First-principles data

Task: estimate the r²SCAN result for a gold-on-silicon substitution in stannite Cu₂ZnSiTe₄ (I4̄2m, tetragonal) (1 out of 4).
Answer: lattice constant a 6.003 Å, lattice constant c 11.86 Å, mean distance from the doped site to its 4 nearest neighbours 2.671 Å and change in volume per atom 0.454 %

Task: estimate the r²SCAN result for Ta₆Nb₂CN₃ (P2/m, monoclinic).
Answer: lattice constant a 5.374 Å, lattice constant b 3.106 Å and lattice constant c 9.742 Å

Task: estimate the r²SCAN result for an iron-on-cobalt substitution in Ta₉Co₂S₆ (P6̄2m, hexagonal) (1 out of 4).
Answer: lattice constant a 10.24 Å, lattice constant c 3.333 Å, mean distance from the doped site to its 6 nearest neighbours 2.460 Å and change in volume per atom 0.125 %

Task: estimate the GGA-PBEsol result for CaInVF₆ (P312, trigonal).
Answer: lattice constant a 5.663 Å and lattice constant c 5.655 Å

Task: estimate the HSE result for Y₂Zr₂O₇ (C2/m, monoclinic).
Answer: lattice constant a 6.889 Å, lattice constant b 9.503 Å and lattice constant c 5.561 Å

Task: estimate the r²SCAN result for a rhenium-on-silicon substitution in Ba₃SiO₅ (I4/mcm, tetragonal) (1 out of 4).
Answer: lattice constant a 7.319 Å, lattice constant c 11.64 Å, mean distance from the doped site to its 4 nearest neighbours 1.860 Å and change in volume per atom 3.797 %

Q: What does r²SCAN give for Pd3ZnIn2 (P4/mmm)?
A: The lattice constant a is 3.165 Å and the lattice constant c is 9.752 Å.

Task: estimate the r²SCAN result for Ti2O3 (Immm).
Answer: lattice constant a 2.961 Å, lattice constant b 3.946 Å and lattice constant c 8.991 Å